ordered GaTe0.5S0.5 [R3m, no. 160] | rev-vdW-DF2 | ΔE_f: -0.5 eV/atom
ordered AuCd0.5Zn0.5 [I4/mmm, no. 139] | DFT-HSE06 (remark: doubtful: it includes the strain energy of another functional's geometry) | ΔE_f: -0.2 eV/atom
Al2P4N3As3 [Amm2, no. 38] | DFT (LDA) (remark: doubtful: it includes the strain energy of another functional's geometry) | ΔE_f: 0.0 eV/atom
Co5PdMn2 [R3m, no. 160] | DFT-r2SCAN | ΔE_f: 0.1 eV/atom